Computed values

[rev-vdW-DF2] WMoTe₄, sheet: calculated band gap = 0.00 eV
[WC] SnWO₅ in I4mm: heat of formation = -1.71 eV atom⁻¹
[HSE06@PBE] GeSi₃C₄ in P3m1, -1% biaxial strain in the (0001) plane: calculated minimum vertical band gap = 4.385 eV
[PBE] Mg₃N₂O₈ in P2₁/c: effective mass of electrons = 0.51 m0